Simulation summary

Within rev-vdW-DF2, the reaction Ni(iPr-dad)2* → Ni(iPr-dad)* + iPr-dad* on Ni/Si-terminated NiSi(111) precovered with 1.3 N(CH3)2 per nm² (1.54 nm² cell, iPr-dad: 1,4-diisopropyl-1,4-diazabutadiene) (remark: this method missed its lab check on clean surfaces' barriers; the barrier may be too high, as the path starts above the reactants' lowest state; DFT didn't follow the whole path) is found to have an activation barrier from the adsorbed reactant of 0.87 eV.
Within DFT-HSE06, a nitrogen self-interstitial in AlN (aluminium nitride) (net spin 0 μB at charge +3 and 1 μB at charge +2) is found to have a mass-weighted displacement ΔQ between the charge states (+3/+2) of 3.09 amu^½ Å and a largest displacement of an atom between the charge states (+3/+2) of 0.48 Å.
Within r2SCAN+rVV10, a surface W atom (bonded to 10 W, and to O of the adsorbate; 0.1 Å above the adsorbate-free surface's top heavy atom; one of 3 alike) beside intact adsorbed Si(OEt)4 on bare W(110) (coverage 0.88 per nm²) (remark: partly dissociated, with a bond stretched by over 18%; at best metastable, as a reacted form is lower) is found to have a shortest bond length W-W of 2.71 Å, a longest bond length W-W of 3.24 Å and a bond length W-O (to the adsorbate) of 2.22 Å.
Within r2SCAN+rVV10, a Ti atom (in C6H18N3Ti; bonded to 3 N, and to O of the surface) of the adsorbed product of the step O-H* + Ti(NMe2)4 → O-Ti(NMe2)3* + HNMe2 on Ge(100)-(2×1), with one OH and one H on each dimer, and every OH on the same side of the row (coverage 0.78 per nm²) (remark: the product may have lower forms) is found to have a shortest bond length Ti-N of 1.89 Å, a longest bond length Ti-N of 1.96 Å, a bond length Ti-O (to the surface) of 1.82 Å and a height above the adsorbate-free surface's top heavy atom of 1.7 Å.
Within transition-state theory on r2SCAN+rVV10, the reaction Ge-Se + NH3 → Ge-NH2 + H-Se of one molecule with one Ge-Se bond in amorphous phase of GeSe<sub>2</sub> (at one 2.4 Å bond picked as typical, with the attacked Ge bonded to 4 Se, and the leaving Se to 2 Ge at an angle of 101° to the bond) (remark: not checked against measurements; a learned potential made the glass; may be several orders of magnitude too high; the highest of 2 saddles; a higher saddle may lie on the way; no tunnelling or back reaction) is found to have a log10 of the rate constant in s⁻¹ (once the molecule is beside the bond, 25 °C) of -3.1 and a log10 of the rate per bond in s⁻¹ (in equilibrium with the gas at 1 bar, 25 °C) of -18.4.
Within TASK, the O interstitial near the SiO<sub>2</sub>/4H-SiC(11-20) interface (0.0 Å into the amorphous SiO2 from interface 1, bonded to 3 Si at charge +2, bonded to 2 Si at charge -2) (remark: one site in one model; the defect moves or rebonds away from this site; the same calculation in HSE06 missed its lab check) is found to have an effective correlation energy U (charge -1) of -1.16 eV.
A carbon-on-oxygen substitution in monoclinic zirconium oxide (space group P2<sub>1</sub>/c, monoclinic) (threefold O site, charge -2, no free-carrier scattering, 1e20 defects/cm³, averaged over directions) was studied in PBEsol (partly with r2SCAN force constants) + T-matrix and Boltzmann transport (remark: the same calculation in r2SCAN missed its lab check on dopants that give free carriers; the defect's scattering is probably a little low; the host's anharmonic force constants fit less well than usual), where its lattice thermal conductivity at 300 K (with only the defect's force-constant change) equals 9.32 W/(m K).
Within HSE06 + one-dimensional multiphonon theory, a complex of a nitrogen-on-oxygen substitution and hydrogen at an interstitial site in bixbyite indium sesquioxide (net spin 1 μB at charge +3 and 0 μB at charge +2, in a metastable form at charge +2) (remark: it has rearranged away from the named sites; one charge is never the lowest (negative U); a lower electronic state was found; the pair isn't bound at some charges; other routes probably dominate; such values missed their lab check badly, and real capture can be far faster) is found to have a direct multiphonon capture cross-section at 300 K (electron capture at charge +3) of 7.3e-15 cm², a direct multiphonon capture cross-section at 150 K (electron capture at charge +3) of 1.7e-14 cm², a direct multiphonon capture cross-section at 450 K (electron capture at charge +3) of 4.3e-15 cm², a direct multiphonon capture coefficient at 300 K (electron capture at charge +3) of 1.8e-07 cm³/s and an activation energy of the capture cross-section near 300 K (electron capture at charge +3) of -0.03 eV.
Within RPBE//r2SCAN+rVV10, the reaction O-H* + Ta(NMe2)5 → O-Ta(NMe2)4* + HNMe2 (first ligand exchange) on hydroxylated m-HfO<sub>2</sub>(001) with 7.6 bridging OH groups per nm² (1.06 nm² cell) (remark: r2SCAN+rVV10 missed its lab check on barriers; the path ends above the lowest product, and the step's own rise may be far lower) is found to have an overall barrier (largest rise from any state to a later one, desorption included) of 2.87 eV.
A complex of a platinum substitutional and a sulfur substitutional in Si (elemental silicon) (charge 0, spin 1, about C3v symmetry, nucleus: Si with 1 Pt at 2.32 Å and 3 Si at 2.34 to 2.36 Å, 2.32 Å from the atom with the most spin, mean of 3 alike) was studied in DD-PBE0 on HSE06 geometries (remark: the ground state is unsure; sensitive to the k-mesh; rough, as it's sensitive to the k-mesh; the isotropic part lacks core polarization), where its isotropic ²⁹Si hyperfine coupling a equals -53.5 MHz and its axial ²⁹Si hyperfine coupling b (A∥ = a + 2b) equals -9.00 MHz.
Within finite-field PBEsol, those unreacted O-H bonds that were held in place (15 per cell) around the step O-SiMe3* + Al2Me6 → O-Al2Me5* + SiMe4 (earlier: SiMe3(NMe2) binds at O-H and loses NMe2 as HNMe2) on hydroxylated α-Al<sub>2</sub>O<sub>3</sub>(0001) surface with 15.3 bridging OH groups per nm² (1.4 nm² cell) (remark: not checked against measurements; each bond is taken as a local mode) is found to have a summed infrared intensity of their stretches (before the step, field normal to the surface) of 61 km/mol.
Within r2SCAN+rVV10 on r2SCAN geometries, an extra Pt atom in OSG (SiCOH) in which one quarter of the bridges are CH<sub>2</sub> (charge +1, Fermi level at mid-gap, mean over cells' lowest sites) (remark: not checked against measurements; the glass is a bond-switching model) is found to have a solution energy (against bulk Pt) of 4.26 eV and a solution energy (against a free Pt atom) of -1.85 eV.
Within ωB97X-D3(BJ), the reactant adduct in the vapor-phase protolysis step Ni(NH<sub>2</sub>)Cl + NH<sub>3</sub> → Ni(NH<sub>2</sub>)<sub>2</sub> + HCl (triplet) is found to have a Ni-Cl distance (bond that the reaction breaks) of 2.16 Å, a Ni-Cl Mayer bond order (bond that the reaction breaks) of 0.89, a H-N distance (bond that the reaction breaks) of 1.02 Å, a H-N Mayer bond order (bond that the reaction breaks) of 0.98, a Ni-N distance (bond that the reaction forms) of 2.09 Å and a Ni-N Mayer bond order (bond that the reaction forms) of 0.38.
Within DFT-r2SCAN, N diffusion along the Mo(110)/β-Si<sub>3</sub>N<sub>4</sub>(0001) coincidence interface (matched at 15:2 surface cells, rotated by 19.5°, Si3N4 strained by 3.6% and 1.5%) (remark: this method missed its lab check; an idealized interface) is found to have a migration barrier of the interstitial N (along [-111]) of 2.66 eV and a migration barrier of the interstitial N (along [1-12]) of 2.33 eV.
Within DFT-r2SCAN, an O atom (bonded to 2 Ga and 1 Zn; 3.24 Å from the defect) at interstitial H (charge -1; as H on metal; nearest metals Ga at 1.5 Å, Ga at 2.5 Å, Ga at 2.8 Å, Ga at 2.9 Å and Ga at 2.9 Å) in amorphous gallium zinc oxide with an atomic Ga:Zn ratio of 5:1 (remark: not checked against measurements; a learned potential made the glass; usually not the lowest form at this charge; includes a lasting rearrangement of the glass; without the cell's charged background, about 0.2 eV higher per unit of positive charge; with the core hole its sign may differ) is found to have an initial-state O 1s binding-energy shift (relative to its element's mean in the defect-free film) of 0.07 eV and an initial-state O 1s binding-energy shift (relative to the same atom without the defect) of 0.07 eV.
An O atom (bonded to 2 Ga and 1 Zn; 2.79 Å from the defect) at interstitial H (charge -1; as H on metal; nearest metals Ga at 1.5 Å, Zn at 2.2 Å, Ga at 2.7 Å, Ga at 3.2 Å and Zn at 3.7 Å) in amorphous Ga-Zn oxide (Ga:Zn = 2:1) was studied in LAK on r2SCAN geometries (remark: such values missed their lab check; a learned potential made the glass; usually not the lowest form at this charge), where its quadrupole coupling C_Q of ¹⁷O equals 4.75 MHz.
polar orthorhombic (Pca21) HfO2 with Mg on 6.25% of the cation sites and Nb on 12.5% of the cation sites (stress-free, one quasi-random Hf26Nb4Mg2O64 cell, uniform polarization reversal with oxygen crossing the cation planes, through Pbcm) was studied in r2SCAN+rVV10, where its mean travel of the anions relative to the cations equals 0.702 Å and its effective charge of an anion over its travel equals -2.02 e.
Vacancy-mediated yttrium diffusion in TiSi<sub>2</sub> (titanium disilicide) (space group Cmcm, orthorhombic) (on Ti's site, paired with a vacancy of Ti, axes a < c < b, rich limits set by the pure elements or spontaneous vacancies, ignoring other compounds) was studied in RPBE on r2SCAN geometries (remark: the same calculation in r2SCAN missed its lab check; an upper bound; diffusion in real samples may be far faster), where its activation energy of diffusion with equilibrium vacancies (Ti-rich) equals 7.55 eV and its activation energy of diffusion with equilibrium vacancies (Si-rich) equals 6.17 eV.
An iron-on-lanthanum substitution in hexagonal lanthanum(III) oxide (charge +2, spin 7/2, about Cs symmetry, nucleus: La with 7 O at 2.34 to 2.72 Å, 3.41 Å from the atom with the most spin, mean of 2 alike) was studied in DFT-HSE06 (remark: hardly checked against measurements for such a metal; the isotropic part lacks core polarization), where its principal ¹³⁹La hyperfine value (smallest in size) equals 3.42 MHz, its principal ¹³⁹La hyperfine value (middle in size) equals 3.55 MHz and its principal ¹³⁹La hyperfine value (largest in size) equals 5.12 MHz.
Within TASK, near-interface N_O in a-SiO<sub>2</sub>/a-InGaZnO<sub>4</sub> (model 2) (1.5 Å into the amorphous InGaZnO4 from interface 1) (remark: one site in one model; shallow levels aren't counted; includes a wider rearrangement of the stack; a more oxidized form may be more stable) is found to have a stable charge with the Fermi level at the VBM of amorphous InGaZnO4 of 5 e.
H_i in a-In-Si-Zn-O (In:Si:Zn = 3:1:2) (145-atom sample no. 1) was studied in HSE06 (relaxed in HSE06) + transition-state theory with r2SCAN prefactors (remark: a learned potential made the glass; the activation energy is too high, to judge by measurements on In-Ga-Zn oxides), where its activation energy of the defect's diffusivity (charge +1, 100 to 400 °C) equals 1.28 eV and its log10 of the diffusivity's Arrhenius prefactor in cm²/s (charge +1, 100 to 400 °C) equals -1.5.
The recoil ejection of O from the surface of initially clean Ru(0001) with 5.3 O atoms added per nm² (kick along the outward normal to the O atom, which has 3 O-Ru bonds to the surface and is outermost, 0.76 nm² cell at 0 K) was studied in RPBE on r2SCAN geometries (remark: the same calculation in r2SCAN missed its lab check on differences between elements' cohesive energies), where its frozen-atom removal energy (to take neutral O far away with every atom frozen) equals 4.96 eV.
Within r2SCAN with a full core hole, the mean spectrum of 8 random O atoms in amorphous indium gallium oxide with an atomic In:Ga ratio of 1:5 (defect-free, quenched sample 4, 1 eV broadening, energy scale calibrated to ZnO's measured peak) (remark: not checked against measurements; a learned potential made the glass) is found to have a peak cross-section of the O K-edge absorption (1st of 2 peaks) of 1.16 Mb and a peak cross-section of the O K-edge absorption (2nd of 2 peaks) of 0.78 Mb.
an O vacancy near the interface of orthorhombic HfO2(100) on amorphous SiO2 (0.3 Å into the orthorhombic HfO2 from interface 1, total charge 0, reaction: the O vacancy + H2 → 2 H on its cations) was studied in HISS (remark: one path at one site in one model; the bonds that change differ from those named; not checked against measurements), where its forward barrier equals 1.47 eV, its reverse barrier equals 2.05 eV and its reaction energy (final less initial state) equals -0.58 eV.
B on In's site next to interstitial H in zinc-blende InP (space group F-43m) (charge +1, C3v symmetry, local vibrational mode: the 9th highest of 10, mostly of atoms other than the defect's H and B, in a phonon gap) was studied in DFT-r2SCAN (remark: its lab check passed, but had no case like this), where its harmonic wavenumber equals 224 cm-1 and its harmonic wavenumber (D in place of the defect's H) equals 222 cm-1.
The bound B–vacancy pair, with the vacancy on the Nb site, in NbC (niobium(IV) carbide) (space group Fm-3m, cubic) (B next to 3 C) was studied in DFT-r2SCAN (remark: rough, from a coarse k-mesh), where its relaxation volume equals -1.8 Å³.
Within ωB97X-D3(BJ), the gas-phase oxygen transfer Ir(hfac)(CO)2 + N2O → IrO(hfac)(CO)2 + N2 (hfac: hexafluoroacetylacetonate) is found to have a reaction entropy at 298 K and 1 bar of 14.3 J/(mol K) and a zero-point contribution to the reaction enthalpy of -10.0 kJ/mol.
the gas-phase dissociation SbH2(NHtBu) → SbH(NHtBu) + H was studied in ωB97M-V//ωB97X-D3(BJ) (remark: not checked against measurements), where its bond dissociation energy at 0 K equals 2.64 eV.
Within DD-PBE0 on r2SCAN geometries, a single interstitial Co atom in a-La<sub>2</sub>O<sub>3</sub> (charge +1, Fermi level at mid-gap, mean over cells' lowest sites) (remark: not checked against measurements; a learned potential made the glass; the glass settled further in some cells; this method may prefer other sites) is found to have a solution energy (against a free Co atom) of -3.96 eV.
the reaction Ta(CH3)3(NH)Cl2* + H* → Ta(CH3)2(NH)Cl2* + CH4* on N-terminated ε-TaN(10-11) was studied in rev-vdW-DF2 (remark: this method puts whole depositions too far uphill), where its reaction energy (each species adsorbed separately) equals -0.93 eV.
Within DFT-PBEsol, the band of the scissor of NH2 bonded to Ga and Hf (mixed with the scissor of NH2 bonded to Ga; one mode per cell) at the reacting site after the step N-H* + HfCl4 → N-HfCl3* + HCl on GaN(10-10) passivated with one NH<sub>2</sub> group on every outermost Ga and one H atom on every outermost N (1.0 nm² cell) (remark: not checked against measurements; the product may have lower forms; rough, from few k-points) is found to have an infrared intensity (per cell, summed over both in-plane directions) of 67 km/mol.
Within PBEsol + Landauer transport, H at the Σ5 (210)[001] symmetric tilt grain boundary in fcc Al (interstitial, 5.61 solute atoms per nm²) (remark: the same calculation in r2SCAN missed its lab check on pure metals' clean boundaries; the solute changed the boundary's structure; may not be converged) is found to have a specific resistance added to the clean boundary's of 0.103 fΩ m², a specific resistance of 0.489 fΩ m², a mean electron reflection probability of 42.2 % and a Landauer conductance per area of 0.8631 ×10¹⁵ S/m².